An O atom (bonded to 1 In and 2 Zn; to 2 In and 2 Zn without the defect; 3.93 Å from the defect) at an O vacancy holding one H (charge -1; as H on metal; the missing O was bonded to 4 In; nearest metals In at 2.0 Å, In at 2.2 Å, In at 2.3 Å, In at 2.6 Å and Zn at 3.5 Å) in amorphous indium zinc oxide with an atomic In:Zn ratio of 2:1 was studied in r²SCAN (remark: such values missed their lab check; a learned potential made the glass; it may ionize in a larger cell; metals trap two of the electrons, and in HSE06 such forms are almost never as stable as charge +1; the sign means little, as η is near 1), where its C_Q(¹⁷O) equals 3.47 MHz and its EFG asymmetry parameter η equals 0.92.
An O atom (bonded to 1 In and 3 Zn; 2.96 Å from the defect) at an O vacancy (charge 0; the missing O was bonded to 4 Zn; nearest metals Zn at 1.6 Å, Zn at 1.9 Å, Zn at 1.9 Å, Zn at 3.0 Å and In at 3.6 Å) in a-In–Ga–Zn–O with cation ratio In:Ga:Zn = 1:1:4 was studied in r²SCAN (remark: such values missed their lab check; a learned potential made the glass), where its C_Q(¹⁷O) equals 1.62 MHz and its EFG asymmetry parameter η equals 0.64.
An O atom (bonded to 4 Zn at 1.92 to 2.02 Å) in amorphous In-Zn oxide (In:Zn = 1:2) (defect-free, quenched sample 6) was studied in HSE06 on r²SCAN geometries (remark: such values missed their lab check; a learned potential made the glass), where its C_Q(¹⁷O) equals -3.92 MHz.
An O atom (bonded to 4 In at 2.10 to 2.31 Å) in amorphous In-Ga oxide (In:Ga = 2:1) (defect-free, quenched sample 5) was studied in r²SCAN (remark: such values missed their lab check; a learned potential made the glass; the sign means little, as η is near 1), where its C_Q(¹⁷O) equals -2.32 MHz and its EFG asymmetry parameter η equals 0.99.
Within r²SCAN, an O atom (bonded to 1 In and 3 Zn; 3.49 Å from the defect) at interstitial H (charge -1; as a hydroxyl; nearest metals Zn at 2.4 Å, Zn at 2.4 Å, Zn at 2.7 Å, Zn at 2.7 Å and Zn at 3.0 Å) in amorphous indium zinc oxide with an atomic In:Zn ratio of 1:5 (remark: such values missed their lab check; a learned potential made the glass; it may ionize in a larger cell; metals trap two of the electrons, and in HSE06 such forms are almost never as stable as charge +1; includes a lasting rearrangement of the glass) is found to have a C_Q(¹⁷O) of -2.61 MHz and an EFG asymmetry parameter η of 0.43.
An O atom (bonded to 1 Ga and 3 Zn at 1.84 to 2.07 Å) in amorphous gallium zinc oxide with an atomic Ga:Zn ratio of 1:5 (defect-free, quenched sample 4) was studied in HSE06 on r²SCAN geometries (remark: such values missed their lab check; a learned potential made the glass), where its C_Q(¹⁷O) equals 3.14 MHz.
Within HSE06 on r²SCAN geometries, an O atom (bonded to 4 In; 3.64 Å from the defect) at an O vacancy with one H 3.4 Å away (charge -1; as H on metal; the missing O was bonded to 3 In and 1 Zn; the metals nearest to the vacant site are In at 1.7 Å, In at 2.0 Å, In at 2.4 Å, In at 2.5 Å and Zn at 3.7 Å) in amorphous indium zinc oxide with an atomic In:Zn ratio of 5:1 (remark: such values missed their lab check; a learned potential made the glass; the structure isn't a minimum in HSE06; it may ionize in a larger cell; metals trap two of the electrons, and in HSE06 such forms are almost never as stable as charge +1) is found to have a C_Q(¹⁷O) of -2.02 MHz.
An O atom (bonded to 1 Ga and 3 Zn at 1.84 to 2.12 Å) in a-In–Ga–Zn–O with cation ratio In:Ga:Zn = 1:3:6 (defect-free, quenched sample 7) was studied in HSE06 on r²SCAN geometries (remark: such values missed their lab check; a learned potential made the glass), where its C_Q(¹⁷O) equals -2.35 MHz.